Relaxed structures from a DFT study of an O vacancy near the interface of SiO2 on Si(001) (model 3)

They can include metastable forms and reference structures, such as a clean host or a free molecule. Learned potentials proposed many of the starting structures, and made any amorphous part.

A reaction's end (H9NO68Si133), relaxed in r2SCAN:
211
Lattice="10.8886 0 0 0 10.8886 0 0.5359 0.1607 30.0152" pbc="T T T"
O 2.814 8.194 0.143
O 8.32 2.709 0.235
Si 4.401 4.11 0.631
Si 1.66 7.102 0.597
Si 3.932 9.317 0.616
Si 1.287 1.284 0.709
Si 9.138 9.101 0.728
Si 7.248 1.569 0.766
Si 9.437 3.776 0.821
Si 7.451 7.378 0.752
Si 2.819 5.412 1.84
Si 5.577 8.208 1.929
Si 2.831 0.034 1.962
Si 8.322 5.52 1.953
Si 0.088 8.207 1.954
Si 5.674 2.771 2.05
Si 8.298 10.844 2.083
Si 0.043 2.617 2.165
Si 4.226 1.384 3.32
Si 1.486 4.086 3.31
Si 4.221 6.762 3.252
Si 1.452 9.566 3.334
Si 6.983 4.165 3.388
Si 9.712 6.79 3.363
Si 6.838 9.564 3.396
Si 9.628 1.263 3.506
Si 2.848 8.149 4.623
Si 2.85 2.735 4.68
Si 8.288 2.734 4.745
Si 0.158 5.43 4.723
Si 5.554 5.464 4.713
Si 8.274 8.164 4.678
Si 5.528 0.037 4.754
Si 0.139 10.842 4.805
Si 4.168 9.512 6.049
Si 1.497 1.371 6.077
Si 6.91 1.389 6.097
Si 4.201 4.087 6.064
Si 9.675 4.071 6.083
Si 1.514 6.811 6.052
Si 6.925 6.819 6.07
Si 9.623 9.491 6.099
Si 5.551 2.737 7.443
Si 11.018 2.709 7.449
Si 2.852 5.45 7.434
Si 8.291 5.434 7.414
Si 11.01 8.137 7.423
Si 5.55 8.179 7.423
Si 2.83 10.877 7.426
Si 8.274 10.892 7.439
Si 4.193 1.353 8.774
Si 9.639 1.356 8.813
Si 1.493 4.072 8.79
Si 6.927 4.091 8.793
Si 4.209 6.812 8.806
Si 9.659 6.774 8.78
Si 1.461 9.518 8.784
Si 6.9 9.54 8.796
Si 2.863 2.716 10.144
Si 11.011 5.41 10.145
Si 8.276 8.141 10.102
Si 8.262 2.722 10.168
Si 5.586 5.455 10.161
Si 2.825 8.174 10.155
Si 5.527 10.903 10.155
Si 10.999 10.866 10.158
Si 1.507 1.342 11.486
Si 6.862 1.378 11.529
Si 4.234 4.078 11.509
Si 9.633 4.086 11.521
Si 1.49 6.764 11.498
Si 6.948 6.817 11.527
Si 4.174 9.547 11.53
Si 9.609 9.481 11.475
Si 11.017 2.689 12.799
Si 10.94 8.069 12.812
Si 8.19 10.813 12.794
Si 2.91 5.449 12.865
Si 8.295 5.46 12.919
Si 5.57 8.194 12.852
Si 2.82 10.897 12.924
Si 5.545 2.761 12.956
Si 9.595 1.279 14.022
Si 1.482 4.083 14.13
Si 1.413 9.402 14.117
Si 4.181 1.385 14.331
Si 6.944 4.139 14.326
Si 4.301 6.823 14.251
Si 9.625 6.816 14.334
Si 6.863 9.534 14.285
Si 8.386 2.666 15.448
Si 10.837 10.701 15.367
Si 2.837 8.166 15.502
Si 2.934 2.956 15.585
Si 11.084 5.41 15.559
Si 8.214 8.19 15.689
Si 5.579 10.957 15.7
Si 5.771 5.66 15.768
O 1.036 0.806 16.088
Si 10.094 3.64 16.704
Si 4.082 4.519 16.805
Si 7.27 1.274 16.939
Si 1.78 6.581 16.861
Si 4.039 9.61 16.881
Si 9.34 9.793 16.933
O 2.262 2.605 17.11
Si 0.761 1.977 17.171
Si 6.963 7.036 17.337
O 2.958 5.566 17.416
O 8.319 0.098 17.46
H 3.119 10.498 17.652
H 4.238 2.5 18.034
O 6.787 2.285 18.111
H 9.719 4.012 18.075
N 4.532 3.459 18.207
O 1.101 7.301 18.151
O 9.971 9.049 18.259
Si 5.414 8.512 18.388
O 11.203 1.234 18.535
H 5.841 5.119 18.831
Si 6.355 3.689 18.939
H 3.929 3.77 18.974
O 9.668 6.474 19.005
Si 10.665 7.748 18.955
O 7.918 4.346 19.098
Si 8.127 5.955 19.211
O 6.011 9.821 19.22
O 4.729 7.559 19.542
Si 10.972 1.278 20.131
O 5.954 3.163 20.428
O 11.143 8.198 20.434
O 9.394 1.229 20.528
O 0.768 2.642 20.628
O 4.735 0.826 20.738
Si 5.706 10.419 20.703
O 7.791 6.368 20.767
O 0.771 10.832 20.763
O 3.358 3.017 20.961
Si 4.819 2.371 21.235
Si 4.589 7.705 21.153
O 7.102 10.903 21.328
O 1.667 4.991 21.387
Si 11.008 9.487 21.4
Si 1.874 3.373 21.539
O 3.067 7.319 21.536
O 4.978 9.235 21.547
Si 8.649 0.282 21.623
O 9.425 9.749 21.642
O 5.546 6.697 21.967
Si 7.044 6.138 22.189
Si 2.365 6.103 22.336
O 7.015 4.585 22.674
O 5.249 2.531 22.79
O 0.84 9.192 22.808
O 1.637 2.816 23.032
O 8.76 0.979 23.068
O 3.506 5.273 23.13
O 1.344 6.696 23.43
O 7.713 7.003 23.387
Si 6.237 3.519 23.623
H 2.062 3.233 23.789
Si 0.687 8.074 23.962
O 10.036 7.773 24.256
Si 8.101 1.211 24.515
O 7.237 2.58 24.476
O 5.357 4.368 24.687
Si 3.939 5.126 24.669
Si 8.603 7.24 24.714
O 7.187 10.807 24.918
O 2.758 4.203 25.304
O 1.382 8.597 25.306
O 4.046 6.575 25.36
O 8.746 5.829 25.516
O 9.325 1.415 25.551
O 7.982 8.381 25.693
O 5.455 8.822 25.724
H 2.833 10.602 25.85
Si 6.895 9.561 25.924
O 0.762 2.686 26.143
Si 4.555 7.669 26.442
Si 2.159 9.443 26.443
Si 2.036 3.565 26.602
Si 10.166 2.236 26.651
O 9.369 3.615 26.982
Si 8.976 5.194 26.988
O 3.27 8.422 27.079
O 3.116 2.615 27.334
O 5.281 4.16 27.423
O 6.933 10.19 27.424
O 1.626 4.784 27.571
O 5.411 6.842 27.553
O 1.105 9.972 27.556
O 5.374 1.45 27.732
O 10.181 6.036 27.702
O 7.604 5.355 27.82
O 10.373 1.209 27.895
Si 4.566 2.82 28.012
Si 6.025 5.444 28.104
Si 6.149 0.234 28.487
Si 0.581 5.527 28.551
Si 11.028 10.771 28.577
O 9.912 9.744 29.167
O 1.384 6.724 29.281
H 7.699 7.303 29.334
O 5.092 10.193 29.292
O 7.208 0.929 29.481
O 4.411 3.108 29.6
O 10.92 4.441 29.607
H 2.338 2.375 29.718
O 5.775 5.348 29.711
O 0.954 0.321 29.901

A reaction's end (H9NO68Si133), relaxed in r2SCAN:
211
Lattice="10.8886 0 0 0 10.8886 0 0.5359 0.1607 30.0152" pbc="T T T"
O 2.85 8.203 0.127
O 8.354 2.715 0.217
Si 4.424 4.115 0.58
Si 1.696 7.107 0.573
Si 3.971 9.325 0.597
Si 1.333 1.297 0.676
Si 7.278 1.575 0.741
Si 7.493 7.397 0.733
Si 9.186 9.124 0.7
Si 9.465 3.787 0.806
Si 2.852 5.415 1.819
Si 2.868 0.047 1.945
Si 8.355 5.534 1.942
Si 0.127 8.219 1.937
Si 5.615 8.219 1.916
Si 5.702 2.788 2.019
Si 0.073 2.616 2.143
Si 8.332 10.857 2.066
Si 4.254 6.771 3.236
Si 4.262 1.401 3.306
Si 1.518 4.091 3.293
Si 1.488 9.58 3.322
Si 7.009 4.179 3.372
Si 9.747 6.806 3.353
Si 6.875 9.577 3.385
Si 9.658 1.277 3.497
Si 2.884 8.164 4.614
Si 5.566 0.054 4.744
Si 2.887 2.751 4.675
Si 8.319 2.752 4.737
Si 0.194 5.443 4.713
Si 5.587 5.481 4.705
Si 8.311 8.181 4.674
Si 0.174 10.859 4.798
Si 1.55 6.825 6.049
Si 4.205 9.53 6.046
Si 1.532 1.39 6.078
Si 6.945 1.406 6.096
Si 4.238 4.108 6.065
Si 9.709 4.09 6.081
Si 6.958 6.838 6.068
Si 9.659 9.51 6.099
Si 5.592 2.76 7.447
Si 2.89 5.47 7.44
Si 8.326 5.456 7.416
Si 0.159 8.155 7.423
Si 5.586 8.199 7.428
Si 2.868 10.897 7.429
Si 8.313 10.914 7.445
Si 0.166 2.732 7.455
Si 4.227 1.385 8.779
Si 9.678 1.377 8.826
Si 1.53 4.097 8.805
Si 6.973 4.109 8.805
Si 4.245 6.834 8.82
Si 9.693 6.798 8.787
Si 1.497 9.537 8.79
Si 6.935 9.565 8.805
Si 8.313 8.167 10.116
Si 5.568 0.056 10.16
Si 2.894 2.735 10.168
Si 8.319 2.753 10.195
Si 11.049 5.443 10.159
Si 5.622 5.465 10.172
Si 2.859 8.2 10.172
Si 11.039 10.886 10.173
Si 1.537 1.359 11.521
Si 6.903 1.419 11.547
Si 4.264 4.1 11.537
Si 1.513 6.798 11.527
Si 6.989 6.826 11.531
Si 9.645 9.509 11.497
Si 4.202 9.602 11.528
Si 9.71 4.106 11.561
Si 5.594 8.227 12.807
Si 8.244 10.867 12.812
Si 11.096 2.719 12.877
Si 2.924 5.468 12.887
Si 8.354 5.479 12.934
Si 10.976 8.114 12.859
Si 5.58 2.786 12.994
Si 2.857 10.931 12.969
Si 9.631 1.328 14.089
Si 1.613 4.062 14.246
Si 4.295 6.897 14.203
Si 1.435 9.454 14.186
Si 6.895 9.545 14.233
Si 6.994 4.176 14.343
Si 4.22 1.414 14.396
Si 9.683 6.817 14.371
Si 8.382 2.682 15.534
Si 2.845 8.168 15.547
Si 10.879 10.775 15.455
Si 11.132 5.375 15.608
Si 5.771 5.765 15.647
Si 8.235 8.237 15.649
Si 5.583 10.884 15.676
Si 3.113 2.995 15.8
O 1.038 0.863 16.257
Si 10.092 3.655 16.805
Si 7.204 1.199 16.925
Si 1.867 6.505 16.894
Si 3.993 9.651 16.93
Si 9.341 9.806 16.931
Si 4.366 4.566 16.966
Si 6.835 7.203 17.23
Si 0.833 2.065 17.32
O 2.347 2.665 17.266
O 8.308 0.094 17.491
O 3.107 5.578 17.506
H 3.055 10.614 17.569
O 6.506 2.124 18.099
H 9.631 4.03 18.156
O 1.066 7.147 18.179
O 9.978 8.985 18.213
Si 5.313 8.545 18.469
Si 5.962 3.603 18.569
O 0.421 1.454 18.746
O 7.3 4.543 18.793
O 9.5 6.382 18.785
Si 10.562 7.617 18.871
Si 7.895 6.059 19.035
O 6.038 9.788 19.282
O 4.668 7.577 19.649
H 2.634 6.247 19.775
O 5.221 3.45 20
H 1.32 5.305 20.089
H 2.807 4.666 20.216
Si 10.876 1.136 20.258
O 9.258 1.035 20.436
N 2.269 5.519 20.381
O 10.959 7.937 20.406
O 4.723 0.901 20.519
O 7.734 6.379 20.627
O 0.606 10.567 20.62
Si 5.631 10.472 20.705
Si 4.597 2.411 21.082
O 0.495 2.312 21.211
O 3.042 2.783 21.215
Si 4.532 7.792 21.294
Si 10.832 9.268 21.328
O 6.981 10.924 21.444
O 9.24 9.547 21.53
Si 8.565 0.131 21.599
O 4.814 9.373 21.561
O 3.087 7.355 21.785
Si 1.687 2.924 22.123
Si 7.108 6.22 22.126
O 5.667 6.926 22.052
Si 2.318 5.887 22.293
O 1.341 4.471 22.353
O 5.396 2.567 22.472
O 7.026 4.646 22.522
O 0.673 9.07 22.73
O 8.891 0.784 23.035
O 3.656 5.205 22.97
O 7.96 6.978 23.279
O 1.924 2.026 23.441
Si 6.299 3.509 23.43
O 1.404 6.645 23.43
Si 0.767 8.015 23.947
H 1.389 2.188 24.225
O 7.338 2.548 24.212
Si 8.179 1.184 24.423
Si 4.032 5.093 24.525
O 10.178 7.699 24.482
O 5.405 4.234 24.564
Si 8.684 7.211 24.711
O 7.234 10.838 24.914
O 1.565 8.72 25.146
O 4.252 6.553 25.188
O 2.832 4.321 25.285
O 9.391 1.471 25.457
O 8.696 5.794 25.521
O 7.99 8.373 25.615
O 5.483 8.86 25.689
Si 6.933 9.569 25.889
O 0.833 2.719 26.025
H 3.011 10.61 25.991
Si 4.637 7.623 26.335
Si 2.272 9.416 26.411
Si 2.111 3.613 26.522
Si 10.245 2.245 26.579
O 9.454 3.608 26.968
Si 9.018 5.178 26.982
O 3.315 8.293 26.999
O 3.17 2.634 27.255
O 5.366 4.138 27.369
O 6.984 10.176 27.402
O 5.509 6.816 27.454
O 1.163 9.882 27.513
O 1.648 4.755 27.559
O 5.41 1.433 27.696
O 10.228 6.042 27.661
O 10.489 1.181 27.784
O 7.677 5.307 27.869
Si 4.615 2.816 27.951
Si 6.084 5.429 28.061
Si 6.192 0.226 28.456
Si 0.618 5.529 28.524
Si 11.118 10.748 28.509
O 9.977 9.774 29.145
O 1.426 6.723 29.257
H 7.731 7.314 29.319
O 5.136 10.191 29.271
O 7.244 0.933 29.455
O 4.453 3.112 29.541
O 10.939 4.468 29.596
H 2.39 2.43 29.728
O 5.773 5.37 29.662
O 1.059 0.334 29.812

A reaction's end (H9NO68Si133), relaxed in r2SCAN:
211
Lattice="10.8886 0 0 0 10.8886 0 0.5359 0.1607 30.0152" pbc="T T T"
O 2.817 8.214 0.124
O 8.312 2.728 0.237
Si 4.409 4.111 0.612
Si 1.664 7.12 0.579
Si 3.941 9.333 0.598
Si 1.3 1.318 0.701
Si 7.458 7.403 0.742
Si 9.149 9.128 0.716
Si 7.249 1.583 0.775
Si 9.414 3.802 0.839
Si 2.823 5.424 1.818
Si 2.844 0.06 1.945
Si 0.095 8.227 1.943
Si 5.58 8.229 1.919
Si 8.311 5.547 1.965
Si 5.675 2.79 2.052
Si 8.306 10.862 2.084
Si 0.038 2.636 2.158
Si 4.221 6.781 3.237
Si 4.229 1.404 3.319
Si 1.488 4.106 3.297
Si 1.46 9.592 3.318
Si 6.976 4.19 3.393
Si 9.715 6.816 3.359
Si 6.841 9.583 3.391
Si 9.63 1.287 3.506
Si 2.851 8.174 4.61
Si 5.533 0.058 4.75
Si 2.851 2.758 4.673
Si 8.29 2.76 4.745
Si 0.162 5.453 4.715
Si 5.55 5.493 4.709
Si 8.278 8.188 4.674
Si 0.148 10.866 4.796
Si 1.518 6.837 6.042
Si 4.17 9.536 6.045
Si 1.5 1.396 6.075
Si 6.911 1.415 6.093
Si 4.201 4.116 6.055
Si 9.679 4.099 6.082
Si 6.926 6.846 6.066
Si 9.628 9.518 6.09
Si 0.135 2.736 7.448
Si 5.551 2.769 7.433
Si 2.857 5.479 7.425
Si 8.292 5.463 7.412
Si 5.553 8.206 7.421
Si 11.013 8.164 7.413
Si 2.834 10.904 7.424
Si 8.281 10.92 7.43
Si 4.191 1.396 8.767
Si 9.642 1.381 8.809
Si 1.503 4.104 8.786
Si 6.928 4.116 8.788
Si 4.211 6.838 8.803
Si 9.662 6.808 8.775
Si 1.461 9.543 8.779
Si 6.904 9.575 8.788
Si 5.538 0.067 10.137
Si 11.023 5.447 10.131
Si 8.278 8.177 10.098
Si 2.861 2.749 10.155
Si 8.268 2.751 10.163
Si 5.582 5.474 10.16
Si 2.828 8.201 10.15
Si 11.002 10.893 10.156
Si 1.498 1.371 11.493
Si 6.865 1.421 11.534
Si 4.233 4.107 11.53
Si 9.659 4.11 11.498
Si 1.493 6.791 11.502
Si 6.952 6.839 11.508
Si 9.608 9.515 11.48
Si 4.176 9.606 11.491
Si 11.015 2.721 12.816
Si 10.947 8.106 12.813
Si 5.563 8.245 12.788
Si 8.198 10.863 12.802
Si 2.892 5.47 12.887
Si 8.319 5.473 12.879
Si 2.836 10.938 12.917
Si 5.554 2.796 12.982
Si 9.575 1.339 14.065
Si 1.416 9.456 14.11
Si 1.49 4.072 14.178
Si 4.273 6.927 14.192
Si 6.856 9.549 14.243
Si 6.979 4.195 14.316
Si 9.646 6.809 14.31
Si 4.17 1.423 14.352
Si 10.867 10.774 15.368
Si 8.349 2.701 15.533
Si 2.794 8.189 15.503
Si 11.08 5.407 15.575
Si 5.78 5.79 15.608
Si 8.247 8.22 15.617
Si 2.976 2.995 15.664
Si 5.549 10.929 15.67
O 1.055 0.883 16.106
H 5.461 3.277 16.519
Si 4.364 4.449 16.723
Si 10.1 3.655 16.772
Si 1.847 6.51 16.85
Si 7.229 1.175 16.918
Si 3.982 9.635 16.882
Si 9.387 9.779 16.889
Si 0.825 2.027 17.226
O 2.34 2.631 17.212
Si 6.91 7.145 17.231
O 3.081 5.553 17.29
O 8.326 10.928 17.436
H 3.086 10.551 17.644
H 9.707 4.02 18.148
O 1.114 7.16 18.173
O 10.024 8.99 18.193
O 6.701 1.976 18.271
Si 5.358 8.515 18.36
N 4.79 4.185 18.542
O 0.364 1.253 18.574
H 4.007 3.647 18.931
O 7.517 4.473 18.897
O 9.574 6.429 18.895
Si 10.653 7.657 18.893
Si 6.35 3.365 18.988
H 4.71 5.093 19.013
Si 8 6.042 19.104
O 5.968 9.773 19.256
O 4.761 7.454 19.5
Si 10.97 1.178 20.15
O 11.057 8.071 20.408
O 9.376 1.111 20.499
O 5.986 2.997 20.506
O 7.778 6.298 20.714
O 0.748 10.696 20.717
O 0.736 2.498 20.799
Si 5.685 10.314 20.757
O 4.711 0.711 20.876
O 3.377 2.918 20.995
Si 4.568 7.587 21.114
Si 4.815 2.255 21.34
Si 10.985 9.362 21.374
O 7.091 10.782 21.378
O 1.628 4.827 21.515
O 3.047 7.154 21.457
Si 8.643 0.189 21.629
Si 1.906 3.221 21.635
O 4.941 9.106 21.553
O 9.418 9.661 21.682
O 5.542 6.582 21.909
Si 7.053 6.079 22.156
Si 2.382 5.986 22.365
O 7.048 4.526 22.643
O 0.865 9.079 22.759
O 5.273 2.481 22.869
O 8.782 0.958 23.037
O 1.975 2.637 23.138
O 3.576 5.217 23.125
O 7.709 6.966 23.344
O 1.4 6.624 23.468
Si 6.28 3.497 23.649
H 1.245 2.682 23.759
Si 0.705 8.001 23.952
O 10.047 7.69 24.202
Si 8.162 1.202 24.503
O 7.311 2.577 24.484
O 5.427 4.373 24.702
Si 4.006 5.136 24.67
Si 8.602 7.204 24.677
O 7.254 10.808 24.927
O 4.164 6.631 25.256
O 1.355 8.571 25.297
O 2.829 4.333 25.408
O 9.426 1.417 25.49
O 8.726 5.797 25.487
O 8.008 8.365 25.649
O 5.493 8.869 25.747
H 2.833 10.561 25.804
Si 6.949 9.564 25.932
O 0.812 2.728 26.059
Si 4.602 7.676 26.408
Si 2.167 9.409 26.42
Si 10.232 2.248 26.612
Si 2.087 3.584 26.608
O 9.406 3.605 26.948
Si 8.996 5.181 26.964
O 3.285 8.384 27.034
O 3.147 2.589 27.311
O 5.316 4.142 27.409
O 7.007 10.191 27.431
O 5.442 6.825 27.515
O 1.134 9.948 27.546
O 10.215 6.034 27.639
O 5.411 1.435 27.709
O 1.629 4.719 27.65
O 7.636 5.338 27.815
O 10.457 1.225 27.85
Si 4.597 2.802 27.994
Si 6.051 5.432 28.087
Si 6.185 0.228 28.48
Si 0.579 5.537 28.554
Si 11.074 10.778 28.56
O 9.934 9.784 29.157
O 1.383 6.749 29.258
H 7.707 7.314 29.325
O 5.117 10.18 29.263
O 7.218 0.936 29.489
O 4.441 3.094 29.582
O 10.865 4.505 29.625
H 2.337 2.432 29.722
O 5.785 5.349 29.69
O 1.006 0.339 29.871

A reaction's end (H9NO68Si133), relaxed in HSE06:
211
Lattice="10.8886 0 0 0 10.8886 0 0.5359 0.1607 30.0152" pbc="T T T"
O 2.867 8.201 0.153
O 8.353 2.724 0.253
Si 4.455 4.127 0.581
Si 1.716 7.106 0.596
Si 3.983 9.324 0.621
Si 1.352 1.293 0.682
Si 9.213 9.136 0.718
Si 7.287 1.578 0.769
Si 9.464 3.792 0.839
Si 7.519 7.404 0.763
Si 2.882 5.419 1.83
Si 5.632 8.221 1.933
Si 2.87 0.037 1.964
Si 5.708 2.789 2.035
Si 8.363 5.538 1.977
Si 0.143 8.218 1.955
Si 0.085 2.608 2.148
Si 8.348 10.859 2.085
Si 4.267 1.399 3.315
Si 1.536 4.087 3.291
Si 4.272 6.773 3.251
Si 1.499 9.576 3.343
Si 7.013 4.179 3.391
Si 9.762 6.808 3.37
Si 6.891 9.577 3.396
Si 9.673 1.278 3.511
Si 2.898 8.161 4.624
Si 5.576 0.054 4.747
Si 2.896 2.75 4.679
Si 8.33 2.752 4.744
Si 0.213 5.438 4.713
Si 5.596 5.482 4.72
Si 8.323 8.181 4.681
Si 0.186 10.859 4.811
Si 4.219 9.53 6.048
Si 1.546 1.392 6.084
Si 6.956 1.404 6.096
Si 4.246 4.105 6.068
Si 9.723 4.09 6.08
Si 1.563 6.82 6.05
Si 6.971 6.838 6.074
Si 9.668 9.509 6.102
Si 5.602 2.757 7.441
Si 2.899 5.466 7.439
Si 8.34 5.454 7.413
Si 0.168 8.151 7.416
Si 5.598 8.199 7.428
Si 2.883 10.896 7.428
Si 8.321 10.911 7.442
Si 0.177 2.733 7.455
Si 4.245 1.381 8.776
Si 9.688 1.374 8.816
Si 1.538 4.099 8.804
Si 6.985 4.104 8.792
Si 4.253 6.832 8.811
Si 9.704 6.798 8.781
Si 1.505 9.534 8.776
Si 6.947 9.563 8.802
Si 8.325 8.165 10.107
Si 5.587 0.054 10.159
Si 2.904 2.731 10.152
Si 8.327 2.746 10.179
Si 11.058 5.45 10.155
Si 5.632 5.46 10.151
Si 2.862 8.197 10.155
Si 11.047 10.88 10.156
Si 1.545 1.351 11.495
Si 6.93 1.411 11.547
Si 4.275 4.096 11.511
Si 9.711 4.104 11.536
Si 1.518 6.811 11.524
Si 6.995 6.82 11.508
Si 9.659 9.506 11.486
Si 4.205 9.594 11.502
Si 11.104 2.718 12.836
Si 5.592 8.217 12.773
Si 8.282 10.863 12.818
Si 2.936 5.468 12.854
Si 8.354 5.47 12.907
Si 10.985 8.133 12.866
Si 2.863 10.921 12.939
Si 5.591 2.784 12.963
Si 9.682 1.335 14.091
Si 1.614 4.062 14.192
Si 4.3 6.889 14.176
Si 1.449 9.482 14.2
Si 6.891 9.529 14.193
Si 4.228 1.403 14.343
Si 6.991 4.171 14.316
Si 9.677 6.805 14.341
Si 8.379 2.671 15.491
Si 2.85 8.148 15.524
Si 10.854 10.749 15.497
Si 11.129 5.355 15.559
Si 5.746 5.736 15.628
Si 8.168 8.167 15.607
Si 5.578 10.868 15.625
Si 3.096 2.972 15.727
O 0.825 0.659 16.638
Si 10.081 3.643 16.757
Si 9.262 9.738 16.848
Si 7.194 1.182 16.867
Si 4.334 4.528 16.93
Si 1.855 6.477 16.856
Si 4 9.639 16.889
O 2.316 2.58 17.148
Si 6.799 7.163 17.219
Si 0.797 2.071 17.408
O 8.285 10.951 17.424
O 3.072 5.527 17.473
H 3.062 10.61 17.506
O 6.495 2.109 18.032
H 9.591 4.071 18.079
O 1.036 7.125 18.125
O 9.934 8.94 18.122
Si 5.301 8.54 18.445
Si 5.943 3.571 18.529
O 7.272 4.518 18.768
O 9.478 6.358 18.761
Si 10.53 7.601 18.806
O 0.521 1.853 18.977
Si 7.878 6.026 19.019
O 6.011 9.788 19.255
O 4.661 7.573 19.616
H 2.197 6.321 19.833
O 5.203 3.395 19.951
H 2.573 4.752 20.183
H 1.031 5.244 20.303
O 10.938 7.961 20.328
Si 10.91 1.217 20.363
N 1.989 5.544 20.449
O 4.687 0.869 20.536
O 9.285 1.122 20.485
O 0.59 10.586 20.477
O 7.744 6.332 20.615
Si 5.621 10.455 20.688
Si 4.585 2.393 21.065
O 3.038 2.795 21.222
Si 10.831 9.304 21.23
Si 4.533 7.759 21.26
O 6.984 10.935 21.382
O 4.832 9.336 21.545
O 9.249 9.588 21.459
Si 8.561 0.16 21.581
O 0.521 2.155 21.551
O 3.094 7.3 21.738
O 5.67 6.893 22.007
Si 7.111 6.2 22.113
Si 1.778 2.884 22.263
Si 2.282 5.878 22.322
O 5.403 2.569 22.438
O 1.371 4.417 22.478
O 7.031 4.636 22.534
O 0.692 9.117 22.626
O 3.635 5.238 23.003
O 8.85 0.741 23.05
O 7.947 6.974 23.266
Si 6.288 3.497 23.42
O 1.337 6.69 23.378
O 2.217 2.047 23.572
Si 0.742 8.09 23.869
O 7.321 2.537 24.205
H 1.618 2.053 24.323
Si 8.17 1.186 24.435
O 10.141 7.828 24.396
Si 4.039 5.106 24.544
O 5.385 4.211 24.552
Si 8.689 7.25 24.68
O 7.233 10.855 24.967
O 1.551 8.784 25.067
O 4.313 6.565 25.182
O 2.836 4.39 25.347
O 9.4 1.507 25.438
O 8.79 5.843 25.496
O 7.966 8.374 25.608
O 5.475 8.884 25.745
Si 6.931 9.577 25.924
O 0.857 2.723 26.046
H 3.012 10.619 25.98
Si 4.627 7.631 26.348
Si 2.249 9.429 26.366
Si 10.254 2.266 26.569
Si 2.124 3.627 26.552
O 9.471 3.638 26.949
O 3.265 8.281 26.948
Si 9.051 5.212 26.961
O 3.2 2.648 27.257
O 5.406 4.135 27.375
O 6.998 10.173 27.44
O 5.465 6.819 27.489
O 1.133 9.891 27.462
O 1.649 4.731 27.618
O 5.426 1.435 27.725
O 10.252 6.054 27.678
O 10.471 1.188 27.766
O 7.687 5.367 27.807
Si 4.641 2.826 27.958
Si 6.1 5.442 28.057
Si 6.205 0.229 28.486
Si 11.125 10.764 28.487
Si 0.623 5.531 28.557
O 10.009 9.793 29.169
O 1.441 6.717 29.289
O 5.149 10.199 29.305
H 7.766 7.303 29.352
O 7.25 0.936 29.488
O 4.469 3.138 29.542
O 10.923 4.493 29.634
O 5.828 5.36 29.664
O 1.108 0.366 29.753
H 2.457 2.449 29.788
